bare Ru(0001), reaction [C2F3O2]* + Hf(NMe2)4 → NMe2* + [C2F3O2]Hf(NMe2)3* (Hf(NMe2)4 = tetrakis(dimethylamido)hafnium) at a full inhibitor layer of CF3COOH (bound by CF3COOH → C2O2F3* + ½ H2; 6.3 per nm²), 1.57 nm² cell, gas at 10 Pa; transition-state theory on optB88-vdW//r2SCAN+rVV10 (remark: not checked against measurements; from a constrained structure, not a true saddle; its electronic state is in doubt; the adsorbed precursor is ionized, so this holds only at about one per cell; the final products' energy is unknown; with estimated vibrations); base-10 logarithm of the per-site net rate in s⁻¹ at 150 °C, assuming no competing reactions: -68.4; base-10 logarithm of the per-site net rate in s⁻¹ at 250 °C, assuming no competing reactions: -56.6; base-10 logarithm of the per-site net rate in s⁻¹ at 350 °C, assuming no competing reactions: -48.6
gaseous Ni(dmap), name: (1-dimethylamino-2-propoxo)nickel; ωB97X-D3(BJ); vibrational zero-point energy: 4.717 eV
reaction MoCp(CO)2(NO)* → MoCp(CO)(NO)* + CO* on Mo(321); optB88-vdW//rev-vdW-DF2 (remark: the same calculation in rev-vdW-DF2 missed its lab check; the barrier may be too low, as DFT didn't follow the whole path; it probably has a faster way to split); activation energy (Ea) relative to the adsorbed reactant state: 0.49 eV; saddle-point energy with respect to the gaseous reactant: -5.58 eV
EI fragmentation SiCl2(OH) + e⁻ → [OH]⁺ + SiCl2 + 2e⁻ (gas phase); PBE0-D3(BJ)//ωB97X-D3(BJ) (remark: not checked against measurements); Eth (thermochemical, 0 K): 16.54 eV